{"compound": "ThHf5N8", "space_group": "P4_332", "method": "HSE", "calculated minimum direct band gap [eV]": 1.99, "calculated E_gap with SO coupling [eV]": 1.92}
{"compound": "clinoenstatite-type MgGeO3", "system": "H_i center", "method": "the study of a defect (r2SCAN, against HSE06's band edges, with one trapped carrier's self-interaction removed)", "formation energy of the defect with the Fermi level at mid-gap, under growth conditions that favour it [eV]": 0.22}
{"compound": "Pa2Ni8CuSi", "space_group": "Pmmm", "method": "r²SCAN", "B0 [GPa]": 195}
{"compound": "La2SnSb2Te3", "space_group": "P4/nmm", "system": "(001) slab", "method": "r2SCAN+rVV10", "surface energy [J m⁻²]": 0.3}
{"compound": "Y5Ag2Bi", "space_group": "I4/mcm", "method": "r²SCAN", "shear elastic modulus [GPa]": 22, "Young's modulus [GPa]": 59}
{"compound": "LiCu3Sn2O6", "space_group": "C2/m", "method": "r²SCAN", "B0 [GPa]": 112}
{"compound": "TlFeO3", "space_group": "Pnma", "system": "(121) slab", "method": "r2SCAN+U", "ionization potential [eV]": 6.4}
{"compound": "NiMoO(PO4)2", "space_group": "Pnma", "method": "r2SCAN+U", "shear elastic modulus [GPa]": 32, "Young's modulus [GPa]": 77}
{"compound": "Sr2TiGeO6", "space_group": "P4/mmm", "system": "(001) slab", "method": "r²SCAN", "surface energy [J m⁻²]": 1.2}
{"compound": "V2Al5Ge", "space_group": "P-4m2", "method": "r²SCAN", "V/N [Å³/atom]": 14}
{"compound": "ZrAg3", "space_group": "I4/mmm", "method": "r²SCAN", "average energy of a set of vacancies [eV]": 0.98}
{"compound": "Pb3HfO8", "space_group": "P-42_1m", "method": "HSE", "calculated minimum direct band gap [eV]": 1.43}